DFT results

Within rSCAN, cesium indium iodide (CsInI₂) (C2/c) (remark: doubtful: it includes the strain energy of another functional's geometry) is found to have an E_form of -1.23 eV per atom.

Within MACE-MPA-0 (machine-learned potential), potassium magnesium gallium oxide (KMg₂GaO₄) (I4̄2m) is found to have an E_form of -2.26 eV per atom.

In₃Ir₃ZrHf₂Mg₃ (Imm2) was studied in MACE-MPA-0+D3(BJ) (machine-learned potential), where its E_form equals -0.45 eV per atom.

lanthanum aluminum selenide (LaAlSe₂) (P2₁) was studied in r2SCAN+D3(BJ) (remark: doubtful: it includes the strain energy of another functional's geometry), where its E_form equals -1.53 eV per atom.

Zr4ZnSnC2 (P-6m2) was studied in MACE-MPA-0 (machine-learned potential), where its E_form equals -0.71 eV per atom.

Within SCAN, hafnium titanium platinum antimonide (HfTi₂Pt₄Sb₄) (I4̄2m) (remark: doubtful: it includes the strain energy of another functional's geometry) is found to have an E_form of -1.06 eV per atom.

intermetallic Mo₃Rh₂Pt (P3m1) was studied in PBEsol, where its E_form equals -0.03 eV per atom.

Within vdW-DF2, calcium magnesium tungsten oxide (CaMg₂WO₆) (R3) is found to have an E_form of -3.03 eV per atom.

Within LDA, TlAsSe₂ (R3m) is found to have an E_form of -0.22 eV per atom.

Within revTPSS, Hf2Ta2CN3 (P4mm) is found to have an E_form of -1.34 eV per atom.

Pd₃TeS₃Se₂ (P3m1) was studied in HSE06+D3(BJ), where its E_form equals -0.34 eV per atom.

NaTlSe2 (P-6m2) was studied in MACE-MPA-0 (machine-learned potential), where its E_form equals -0.56 eV per atom.

Al₃In₂As₄Sb (R3m) was studied in PET-OMAD-S (machine-learned potential), where its E_form equals -0.26 eV per atom.

Within PBEsol, ZrTi5O6 (P-62m) is found to have an E_form of -2.70 eV per atom.

Ba₂Zn₂SiSn (P6̄m2) was studied in PET-MAD-S 1.6 (machine-learned potential), where its E_form equals -0.55 eV per atom.

Within RPA@PBEsol, intermetallic LaCo₂Ag (P4/mmm) (remark: doubtful: it includes the strain energy of another functional's geometry) is found to have an E_form of 0.43 eV per atom.